Computed values

Formula & Space group & Theory & Result \\
\hline
Ru2AlP & Cmcm & r2SCAN & nearest-neighbour Ru–P distance 2.35 Å; nearest-neighbour Ru–Al distance 2.62 Å \\
Fr3K2AgSb2 & R-3m & r2SCAN+rVV10 & nearest-neighbour Ag–Sb distance 2.70 Å; nearest-neighbour K–Sb distance 3.63 Å; nearest-neighbour Fr–Ag distance 3.72 Å; nearest-neighbour Fr–K distance 3.89 Å \\
Ca2Rh5SnB2 & P4/mbm & r2SCAN & nearest-neighbour Rh–B distance 2.19 Å; nearest-neighbour Rh–Sn distance 2.77 Å; nearest-neighbour Ca–B distance 2.80 Å \\
trigonal NaLiHfBr₆ & #163 & r2SCAN+rVV10 & nearest-neighbour Hf–Br distance 2.61 Å; nearest-neighbour Li–Br distance 2.70 Å; nearest-neighbour Na–Br distance 2.93 Å \\